## BaCrCl₄ (I4/mcm), double counting: following, kelvin: 600
PBEsol+DMFT at 600 K results
proportion of states on the magnetic ions at the poorer edge of the DMFT band gap, defined as 0 if the gap is absent or set by a broad band: 76 %
average long-lived magnetic moment of the Cr atoms from DMFT: 4.0 Bohr magnetons

## C₂HO₂NS₂ (P2₁/c)
rev-vdW-DF2 results
crystal density: 1.98 g/cm3